MgLa2CoCd (P4/mmm) by GGA-PBEsol -> computed energy gap 0.00 eV
monoclinic AgCuCd4 (C2/m, monoclinic), lattice fixed to that of AgCuZn4 by mBEEF -> average DOS within approximately ±0.2 eV of the Fermi level 0.183 states/eV per atom
monoclinic PbGe3SSe3 (Cm, monoclinic) by PET-OMat-S (machine-learned potential) -> formation energy -0.29 eV atom⁻¹
rhombohedral LaInTeSe (R3m, rhombohedral), lattice fixed to that of SmInTeSe by PBEsol+SOC -> average DOS within approximately ±0.2 eV of the Fermi level 0.083 states/eV per atom